Q: What does r²SCAN give for Cs2KRbS2 (P-4m2)?
A: The lowest zone-centre optic mode frequency (negative when imaginary) is 40.09 cm^-1, the average ε∞ is 3.119, the n∞ (orientational average) is 1.766 and the optical anisotropy Δn (ne − no) is 0.000.

Q: What does PET-OMAD-S (machine-learned potential) give for NaBaAs (P-6m2)?
A: The lowest zone-centre optic mode frequency (negative when imaginary) is 21.65 cm^-1.

Task: estimate the PET-OMat-S (machine-learned potential) result for Rb2PdOSe (Imm2) (sheared by +3.6% between the [010] and [001] axes).
Answer: lowest zone-centre optic mode frequency (negative when imaginary) 44.65 cm^-1

Task: estimate the SevenNet-l3i5 (machine-learned potential) result for MgSc2GeO6 (P-3m1) (+0.8% biaxial strain in the (0001) plane).
Answer: lowest zone-centre optic mode frequency (negative when imaginary) 55.69 cm^-1

Task: estimate the GFN1-xTB (tight binding) result for InGa3P2As2 (R3m).
Answer: lowest zone-centre optic mode frequency (negative when imaginary) 33.12 cm^-1

Q: What does GGA-PBEsol give for RuZn3 (Pmmm)?
A: The lowest zone-centre optic mode frequency (negative when imaginary) is 75.71 cm^-1.

Q: What does GGA-PBEsol give for MnRuPtAl (F-43m)?
A: The lowest zone-centre optic mode frequency (negative when imaginary) is 171.8 cm^-1.

Q: What does r²SCAN give for FrBe2BO3F2 (R32) (-2% biaxial strain in the (0001) plane)?
A: The lowest zone-centre optic mode frequency (negative when imaginary) is 55.01 cm^-1, the average ε∞ is 2.311, the n∞ (orientational average) is 1.520 and the optical anisotropy Δn (ne − no) is -0.054.

Q: What does rVV10 give for sulfur (S) (P3221) (sheared by +2.4% between the [1-100] and [11-20] axes)?
A: The lowest zone-centre optic mode frequency (negative when imaginary) is 19.21 cm^-1.

Task: estimate the PET-OMat-S (machine-learned potential) result for ordered ZrSe0.5S0.5 (Imma).
Answer: lowest zone-centre optic mode frequency (negative when imaginary) 60.03 cm^-1

Task: estimate the HSE result for NaGaAs (C2/m) (sheared by +2.25% between the [001] and [010] axes).
Answer: lowest zone-centre optic mode frequency (negative when imaginary) 83.39 cm^-1

Task: estimate the r²SCAN result for SrMgZnGa2 (I-4m2) (-0.75% equibiaxial strain in (110)).
Answer: lowest zone-centre optic mode frequency (negative when imaginary) 94.72 cm^-1

Task: estimate the PET-OMat-S (machine-learned potential) result for chalcopyrite silver aluminum sulfide.
Answer: lowest zone-centre optic mode frequency (negative when imaginary) 35.30 cm^-1

Task: estimate the r²SCAN result for BaAu2Sn2 (P21/m).
Answer: lowest zone-centre optic mode frequency (negative when imaginary) 25.11 cm^-1

Task: estimate the MACE-MPA-0 (machine-learned potential) result for NiCu6Zn (P4/mmm).
Answer: lowest zone-centre optic mode frequency (negative when imaginary) 110.4 cm^-1

Q: What does HSE give for ordered PbSe0.5Te0.5 (Pmm2) (+2.4% [010] uniaxial strain, lateral dimensions fixed)?
A: The lowest zone-centre optic mode frequency (negative when imaginary) is -60.57 cm^-1.

Task: estimate the r²SCAN result for In3AsS2 (Immm).
Answer: lowest zone-centre optic mode frequency (negative when imaginary) 51.36 cm^-1

Q: What does HSE give for YAsTe (P4/nmm) (P = 4.5 GPa)?
A: The lowest zone-centre optic mode frequency (negative when imaginary) is -121.2 cm^-1.

Task: estimate the HSE result for CuAu-type copper indium sulfide (+0.5% equibiaxial strain in (001)).
Answer: lowest zone-centre optic mode frequency (negative when imaginary) 68.76 cm^-1

Task: estimate the optB88-vdW result for ordered Sn0.5Ge1.5O3 (R3).
Answer: lowest zone-centre optic mode frequency (negative when imaginary) 124.2 cm^-1

Q: What does r²SCAN give for Tl3BiTe4 (I4/mmm)?
A: The lowest zone-centre optic mode frequency (negative when imaginary) is 13.63 cm^-1.

Q: What does r²SCAN give for PdPt5Cu2 (I4/mmm)?
A: The lowest zone-centre optic mode frequency (negative when imaginary) is 73.62 cm^-1.

Task: estimate the r²SCAN result for NbRh2Hg (I4/mmm) (+2% equibiaxial strain in (001)).
Answer: lowest zone-centre optic mode frequency (negative when imaginary) 94.03 cm^-1

Task: estimate the MACE-MPA-0 (machine-learned potential) result for TiRhCo4 (F-43m).
Answer: lowest zone-centre optic mode frequency (negative when imaginary) 89.25 cm^-1